HSE06 run on monoclinic ordered Ba0.25Sr0.25Ca0.5Te [#10], (10-1) surface plane, top layer BaCaTe2, then Te, from the bulk band edges finished: electron affinity = 2.39 eV
r2SCAN+rVV10 run on rhombohedral Pt3MnO8 [#166], (0001) surface plane, top layer 4 O, then MnPt3, from the bulk band edges finished: electron affinity = 5.86 eV
r2SCAN+rVV10 with HSE06 band edges run on hexagonal ordered RbZnAs0.5P0.5 [#187], P(Zn), site 1c at 1/3 2/3 0 (remark: further charges may be stable) finished: transition level above valence band (+1/0) = 0.44 eV, transition level below conduction band (+1/0) = 0.74 eV, transition level above valence band (0/-1) = 0.92 eV, transition level below conduction band (0/-1) = 0.26 eV
r2SCAN with HSE06 band edges run on CsRb2CdH5 [I4/mcm], Ba on Cs's site finished: unpaired electrons (charge +1) = 0.00, unpaired electrons (charge 0) = 1
r2SCAN with HSE06 band edges run on tetragonal BeGeAs2 [#122], As(Ge) finished: transition level above valence band (+1/0) = 0.75 eV, transition level below conduction band (+1/0) = 0.55 eV
r²SCAN run on keutschite (Cu2AgAsS4), (102) surface plane, top layer S, then AgCu2AsS2 finished: outer atoms move out from slab middle (S) = 0.17 Å
HSE06 run on zinc-blende InP [F-43m], Zn on In's site next to Zn on In's site (remark: the host may rearrange around Zn_In–Zn_In(0); shallow levels aren't counted) finished: highest stable charge = 0 e
r²SCAN run on orthorhombic Sr2GeO4 [#70] finished: calculated band gap = 4.17 eV
r²SCAN run on tetragonal CdCuAgSiSe4 [#82], small hole polaron (remark: no self-trapped carrier was found) finished: trapping energy = 0.00 eV
r2SCAN+rVV10 run on HgBiSb [I4mm] finished: nearest neighbours (Bi–Sb) = 3.01 Å, nearest neighbours (Hg–Hg) = 3.16 Å
PBE0 run on sapphire (Al2O3), La(Al)–C(Al) complex (remark: C_Al–La_Al(-3) has rearranged away from the named sites; C_Al–La_Al(-4) has rearranged away from the named sites; the host may rearrange around C_Al–La_Al(-4); C_Al–La_Al(-4) may not be converged) finished: transition level above valence band (-3/-4) = 6.87 eV
r2SCAN with HSE06 band edges run on monoclinic BaSi7N10 [#7], C(N), site 2a at 0.46 0.46 0.15 (remark: further charges may be stable) finished: emission width at 300 K (electron capture at charge 0) = 0.70 eV
HSE06 run on orthorhombic BaKPO4 [#62], (100) surface plane, top layer Ba, then O, from the bulk band edges finished: electron affinity = -1.88 eV
r²SCAN run on monoclinic In5Ag2Mg4 [#10], (001) surface plane, top layer MgIn, then In finished: work function = 3.87 eV
r2SCAN with HSE06 band edges run on cubic TiSrO3, La(Ti) (remark: The perfect crystal gains by a distortion that a defect or a carrier set off in another calculation, so it is probably unstable at 0 K, and these numbers are for the undistorted form) finished: emission width at 300 K (electron capture at charge 0) = 0.75 eV
HSE06 run on rhombohedral Ir3LaSi7 [#167], (11-23) surface plane, top layer Si, then Si and 2 Si, from the bulk band edges finished: ionization energy = 4.39 eV